DFT results

* CaNa2OF2 in P4/mmm, No. 123, +1% biaxial strain in the (001) plane, indexed on the ordered cell: DFT-PBEsol theoretical largest gap near E_F 2.148 eV, theoretical gap between the highest occupied and lowest unoccupied levels 2.148 eV
* Ga4PAsSb2 in P1, neutral Sb vacancy (site 2 of 2), 32-atom cell: DFT-PBEsol density of electronic states g(E) within roughly 0.4 eV on either side of the Fermi level 0.123 states/eV per atom
* Ni2GeSi in Pmc21, No. 26, (010)-oriented surface, film thickness 5.6 Å: DFT-PBEsol γ_surf 2.2 J m-2
* NbTaV2O8 in C222, No. 21: DFT-PBE (remark: doubtful) density of electronic states g(E) within roughly 0.4 eV on either side of the Fermi level 0.485 states/eV per atom, spin polarization near the Fermi level 89.58 %
* LiNO2 in Imm2, No. 44, (110)-oriented surface, film thickness 13.9 Å: revTPSS valence band maximum below the vacuum level 6.3 eV
* scheelite-type NaO4I in I41/a, No. 88, (001)-oriented surface, film thickness 11.7 Å: SCAN theoretical bandgap 2.6 eV
* WTa in Cmmm, No. 65, (100)-oriented surface, film thickness 11.1 Å: DFT-r2SCAN γ_surf 3.7 J m-2
* TiSiC2 in P3m1, (11-20) surface, 4.9 Å film: RPBE (remark: doubtful: it includes the strain energy of another functional's geometry) γ_surf 1.8 J m-2